DFT results

When single Pd atom on freestanding h-BN monolayer with a 21.8° tilt grain boundary of pentagon-heptagon (5-7) pairs containing B-B bonds is calculated with RPBE on r²SCAN+rVV10 geometries (remark: not checked against measurements), the permeation barrier through the sheet from the upper side, relative to the adsorption site where the atom lands is 3.78 eV and the crossing barrier from the lower face to the upper face, with the landed adatom as initial state is 3.23 eV.
We ran B2GP-PLYP-D3(BJ)//ωB97X-D3(BJ) on the gas-phase dissociation AlH(NHMe) → AlH + NHMe (remark: not checked against measurements) and found that its bond cleavage energy at 0 K is 2.81 eV.
When MoO2Cl2 adsorbed on a full inhibitor layer of ethanol (bound by EtOH + OH* → C2H5O* + H2O; 4.1 per nm²) on amorphous TiO2 with 4.1 OH per nm² (1.46 nm² cell, gas at 10 Pa) is calculated with transition-state theory on r²SCAN+rVV10 (remark: not checked against measurements; one patch of a glass that a learned potential made; with estimated vibrations), the log10 of the fractional coverage of physisorbed or chemisorbed intact molecules in equilibrium with the gas at 400 °C, not counting reactions is -5.6.
When a surface Cu atom (bonded to 9 Cu, and to Cl and Al of the adsorbate; 0.1 Å above the adsorbate-free surface's top heavy atom; one of 2 alike) beside intact adsorbed AlCl3 on bare Cu(111) (coverage 1.14 per nm²) is calculated with r²SCAN+rVV10, the minimum Cu–Cu bond length is 2.52 Å, the longest Cu–Cu bond length is 2.56 Å, the copper–chlorine bond distance to the adsorbate is 2.52 Å and the copper–aluminum bond distance to the adsorbate is 2.66 Å.
We ran r2SCAN meta-GGA on an O atom (bonded to 1 In, 1 Ga and 2 Zn; 3.67 Å from the defect) at interstitial H (charge -1; as a hydroxyl; nearest metals In at 2.6 Å, In at 2.6 Å, Zn at 2.7 Å, In at 2.8 Å and In at 2.8 Å) in amorphous In-Ga-Zn oxide (In:Ga:Zn = 4:1:1) (remark: not checked against measurements; a learned potential made the glass; metals trap two of the electrons, and in HSE06 such forms are almost never as stable as charge +1; without the cell's charged background, about 0.2 eV higher per unit of positive charge; with the core hole its sign may differ) and found that its O 1s binding energy shift without final-state effects, relative to the O average in the defect-free film is -0.12 eV and its initial-state ΔBE(O 1s) vs. the same atom without the defect is -0.07 eV.
When Mo(CO)6 adsorbed on a full inhibitor layer of CF3COOH (bound by CF3COOH + OH* → C2O2F3* + H2O; 3.6 per nm²) on OH-terminated amorphous Al₂O₃ (7.2 OH nm⁻²) (1.11 nm² surface unit cell, gas-phase pressure of 10 Pa) is calculated with transition-state theory on HSE06-D3(BJ)//r²SCAN+rVV10 (remark: not checked against measurements; one patch of a glass that a learned potential made; the slab has a lower form; with estimated vibrations), the log10 of the fractional coverage of physisorbed or chemisorbed intact molecules in equilibrium with the gas at 250 °C, not counting reactions is -8.2.
When Ba on the In site in ZnInGaO₄ [R3m] is calculated with r²SCAN with HSE06 band edges + a polaron self-interaction correction (remark: the host's gap may be too narrow; this method missed its lab check), the (0/1-) defect level above the top of the valence band is 0.74 eV and the (0/1-) defect level below the bottom of the conduction band is 2.29 eV.
When the gas-phase dissociation In(EtCp)Me2 → InMe2 + EtCp is calculated with PBE0-D3(BJ)//ωB97X-D3(BJ) (remark: not checked against measurements), the bond cleavage energy at 0 K is 2.47 eV.
When a vacancy of O next to a vacancy of O in alpha-quartz SiO2 [P3221] (charge +1, spin 1/2, about C1 symmetry, nucleus: O with 2 Si at 1.61 to 1.64 Å, 1.64 Å from the atom with the most spin, the lower in isotropic coupling's size of 2 such) is calculated with DD-PBE0 on HSE06 geometries (remark: this charge is never the stable one), the a_iso(¹⁷O) is -22.5 MHz, the ¹⁷O dipolar hyperfine coupling T (A∥ = a_iso + 2T) is -10.5 MHz, the electric quadrupole interaction constant eQV_zz/h of O-17 is -5.60 MHz and the N↑ − N↓ in the atom's Voronoi cell is 0.063 electrons.
We ran scalar-relativistic LDA on an isolated neutral S–Se atom pair (energies in the center-of-mass system, collision at zero impact parameter, lowest state found) (remark: not checked against measurements) and found that its distance of closest approach at 1000 eV is 0.513 Å and its distance of closest approach at 3000 eV is 0.3386 Å.
When Mo on the B site in c-BP is calculated with HSE06 hybrid DFT, the FWHM at 300 K of the luminescence from electron capture by a centre of charge +1 is 0.23 eV.
We ran PBEsol ΔSCF on r²SCAN+rVV10 geometries on a C atom (in CH3O3S; bonded to 3 H and S) of reacted MeSO3H (split into CH3O3S (on Zr) and H (on O)) on hydroxylated monoclinic ZrO₂(1̄11) surface (4.5 bridging OH/nm²) (0.75 nm⁻² coverage) (remark: its lab check passed, but had no case like this; other products may be lower) and found that its C 1s core-electron binding energy (CEBE) from the adsorbate-free substrate's vacuum level on a scale anchored to one measured line is 291.06 eV.
When Mo(CO)6 adsorbed on a-Si₃N₄ with 4.3 F/nm² and 4.3 NH/nm² (1.16 nm² surface unit cell) is calculated with rev-vdW-DF2//r²SCAN+rVV10 (remark: not checked against measurements; one patch of a glass that a learned potential made; the slab has a lower form), the molecular E_ads, negative for exothermic adsorption is -0.49 eV.
When the gas-phase protolysis Zn(C2H5)2 + CH3CH(CH3)OH → Zn(CH3CH(CH3)O)(C2H5) + C2H6 is calculated with ωB97M-V//ωB97X-D3(BJ) (remark: this method missed its lab check on activation energies), the enthalpic barrier at 298 K from infinitely separated reactants along the singlet reaction path is 57.3 kJ/mol.
When the band of the symmetric B-H stretch of BH2 bonded to Ge (one mode per cell) at the reacting site after the step BH3(g) → BH2* + H* (at neighbouring atoms of two dimers in one row (bare Si and bare Ge)) on clean 2×1-reconstructed Si(001) surface (2.4 nm² supercell) is calculated with r²SCAN+rVV10 (remark: the product may have lower forms), the ω_harm is 2576 cm^-1, the ν_anh (Morse estimate) is 2476 cm^-1 and the harmonic wavenumber after deuteration (H → D) is 1861 cm^-1.
When a-Al₂O₃/a-InGaZnO₄ interface with a nearby oxygen vacancy (5.1 Å into the amorphous Al2O3 from interface 2, total charge 0, reaction: the O vacancy + H2 → 2 H on its cations) is calculated with r²SCAN+rVV10 (remark: one path at one site in one model; not checked against measurements), the E_a (forward) is 0.57 eV, the reverse energy barrier is 1.64 eV and the energy of the final state relative to the initial state is -1.07 eV.
When the coincidence interface of Al3Sc(111) with Ti(0001) (1:4 coincidence cell, rotation angle 0°, Ti strained by -1.6% and -1.6%) is calculated with RPBE (remark: not checked against measurements; an idealized interface), the work of separation for cohesive failure in the Al₃Sc, leaving its interfacial layer bonded to the other side is 2.18 J/m2.
We ran r2SCAN meta-GGA on a Zn atom (neighbours O at 1.87, 1.97 and 2.03 Å; H at 1.63 Å; nearest metal Zn at 2.60 Å; 1.63 Å from the defect) at an O vacancy holding one H (charge -1; as H on metal; the missing O was bonded to 2 In and 2 Zn; nearest metals Zn at 2.0 Å, Zn at 2.1 Å, In at 2.1 Å, In at 2.3 Å and In at 3.7 Å) in a-InGaZnO (In:Ga:Zn = 5:1:6) (remark: not checked against measurements; a learned potential made the glass; metals trap two of the electrons, and in HSE06 such forms are almost never as stable as charge +1; includes a lasting rearrangement of the glass; without the cell's charged background, about 0.2 eV higher per unit of positive charge; with the core hole its sign may differ) and found that its Zn 1s binding energy shift without final-state effects, relative to the Zn average in the defect-free film is 0.56 eV and its initial-state ΔBE(Zn 1s) vs. the same atom without the defect is 0.70 eV.
When an isolated neutral P–In atom pair (unrestricted formalism, lowest electronic state obtained) is calculated with scalar-relativistic r²SCAN, the 2M_S at R = 2.2 Å is 2.
When t-ZrO₂ (space group P42/nmc) with uncompensated vacancies on 3.12% of the O sublattice (coherent with the polar phase's (001) plane at 0% biaxial strain, in its own energetically preferred orientation, Zr₃₂O₆₂ simulation cell) is calculated with r²SCAN+rVV10 (remark: this method missed its lab check), the direction-averaged clamped-strain static permittivity is 51.3, the ε_⊥ at constant strain (4-fold axis in-plane) is 68.3, the smallest principal value of ε_r^S (static) is 18.2, the intermediate principal value of the clamped static dielectric tensor is 66.2 and the maximum principal value of the clamped static dielectric tensor (constant strain) is 69.6.
We ran r2SCAN meta-GGA on a Ga atom (with a share of the trapped electrons; neighbours O at 1.85, 1.93, 2.04 and 2.12 Å; nearest metal Ga at 2.48 Å; 2.69 Å from the defect) at interstitial H (charge -1; as a hydroxyl; nearest metals Ga at 2.4 Å, Ga at 2.7 Å, Ga at 3.6 Å, Ga at 3.7 Å and Ga at 3.7 Å) in Ga₂O₃ in the amorphous phase (remark: such values missed their lab check; a learned potential made the glass; metals trap two of the electrons, and in HSE06 such forms are almost never as stable as charge +1) and found that its quadrupole interaction constant C_Q of the ⁷¹Ga nucleus is -15.9 MHz and its asymmetry parameter η of the electric field gradient tensor is 0.86.
When an adlayer of atomic O on Si-terminated Mo3Si(110) (1.35 nm² cell) is calculated with r²SCAN+rVV10//rev-vdW-DF2 (remark: not checked against measurements; the surface itself rearranges; may be far too high, as forms that rebuild the surface were set aside), the average formation energy per adsorbed species at 17.0 per square nanometre, relative to O₂ in the gas phase is -3.19 eV.
We ran PW6B95-D3(BJ)//ωB97X-D3(BJ) on the protolytic elimination of CH₄ from Nb(CH₃)₃Cl₂ + HCl to form Nb(CH₃)₂Cl₃ in the gas phase (remark: the same calculation in ωB97M-V missed its lab check on transition metals' reaction enthalpies) and found that its molar reaction enthalpy Δ_rH at T = 298 K is -157.2 kJ/mol.
We ran ωB97M-V without VV10//ωB97X-D3(BJ) on gaseous FeS (name: iron monosulfide) (remark: not checked against measurements) and found that its mean static electronic polarizability ⟨α⟩ is 8.91 Å³.
We ran B3LYP-D4/C-PCM on the third transition state in the aqueous oxidation of the Si-Ge bond of SiH2(OH)-Ge(GeH3)3 (a cluster model of SiGe) by peracetic acid (3 further explicit waters, etchant at 1 mol/L, multistep oxidation; at this point: Si-O forms, Ge-O forms, Si-Ge breaks and O-O breaks) and found that its internuclear distance of the scissile Si–Ge bond to the leaving group is 2.511 Å, its magnitude of the imaginary wavenumber is 470 cm^-1, its Si···O distance for the bond being formed is 2.836 Å and its angle between the incoming and leaving groups at the reaction center is 104 degrees.
We ran r2SCAN meta-GGA on wurtzite Al0.75Sc0.25N with Ca on 4.17% of the cation sites and O on 4.17% of the anion sites (stress-free, one quasi-random Al34Sc12Ca2N46O2 cell) (remark: the same calculation in r2SCAN+rVV10 missed its lab check) and found that its thickness coupling coefficient kt² is 15.0 %.
We ran r²SCAN+rVV10 on the reaction B-O + H2O → B-OH + H-O of one molecule with one B-O bond in borosilicate glass with an atomic ratio B:Si = 4:15 (modeled as Si₃₀B₈O₇₂) (attack on B with 3 O ligands, at one bond of length 1.37 Å selected for a low TS, leaving O attached to 1 B and 1 Si at 124° relative to the bond) (remark: the glass is a bond-switching model) and found that its zero-point contribution to the precursor-state energy (referenced to the gas-phase molecule and pristine glass) is 0.12 eV, its zero-point energy (ZPE) contribution to the transition state energy, referenced to the isolated molecule and the empty glass is 0.00 eV and its ZPE correction to ΔE_rxn (relative to the separated gas molecule and glass) is 0.12 eV.
When the Ir/F/Ir sandwich with fcc (111) leads and an F coverage of 12.1 atoms/nm² (listed from the bottom up, close-packed rows parallel, the two leads twinned) is calculated with r2SCAN meta-GGA (remark: this method missed its lab check; an idealized interface), the minimum work of separation is 1.54 J/m2.
We ran transition-state theory on r²SCAN+rVV10 (no better than guessing on published processes) on the initial uptake of Mo(CO)6 after the inhibitor CF3COOH (100 Pa; a full layer wherever it stays) on bare W(110) surface versus an amorphous Si₃N₄ surface with 4.3 NH₂ per nm² and 4.3 NH per nm² (P_prec = 10 Pa) (remark: this method missed its lab check on sticking probabilities; first steps on ideal surfaces, not a film's selectivity; one patch of a glass that a learned potential made; the limits are for a further step that takes 1 s or no time; the slab has a lower form; this approach missed its lab check on selectivity; uptake on Si3N4 may be too high; uptake on W(110) is rough) and found that its lower bound on the base-10 logarithm of the uptake rate on W(110) relative to Si₃N₄ at 150 °C is 5.4, its lower bound on the base-10 logarithm of the uptake rate on W(110) relative to Si₃N₄ at 250 °C is 1.6, its lower bound on the base-10 logarithm of the uptake rate on W(110) relative to Si₃N₄ at 350 °C is 1.7, its log10(uptake rate on W(110) / uptake rate on Si₃N₄) at 150 °C, upper limit is 14.6, its log10(uptake rate on W(110) / uptake rate on Si₃N₄) at 250 °C, upper limit is 12.6 and its log10(uptake rate on W(110) / uptake rate on Si₃N₄) at 350 °C, upper limit is 11.0.
We ran one-shot HSE06 on r²SCAN+rVV10 orbitals and geometries on a free-standing HfO₂ slab (parent phase: tetragonal P42/nmc, orientation: (101), cation layers: 6) (indexed on a 3.6 × 3.6 × 5.2 Å cell, bare, doped with 1 Ta for Hf and 1 N for O per 45 Å² cell, dopants in the outermost cation layer) (remark: not checked against measurements; the doped film is only metastable) and found that its solution energy (taking up monoclinic TaON and giving off monoclinic HfO2) is 0.169 eV per Ta.
When an O atom (in CO; bonded to C) of reacted COS (split into CO (on Co) and S (on Co and Si)) on pristine CoSi₂(111) terminated by a complete Si–Co–Si triple layer (0.91 nm⁻² coverage) is calculated with RPBE ΔSCF on r²SCAN+rVV10 geometries (remark: its lab check passed, but had no case like this; other products may be lower), the O 1s XPS peak position on a Fermi-referenced binding-energy scale calibrated with one measured line is 531.95 eV.
When Fe on the Hf site in HfZrO₄ [Pc] (polar orthorhombic phase, Hf and Zr in alternate (001) planes, charge +2, spin 2, about C1 symmetry, nucleus: Fe with 6 O at 1.79 to 1.94 Å, part of the defect and with the most spin) is calculated with DD-PBE0 on HSE06 geometries (remark: transition-metal guests' couplings missed their lab check; a lower, rearranged state exists; the ground state is unsure; the orbital term is left out, and may be large), the isotropic component of the ⁵⁷Fe A tensor is -11.8 MHz and the ⁵⁷Fe dipolar hyperfine parameter A_dip (A∥ = A_iso + 2A_dip) is -0.73 MHz.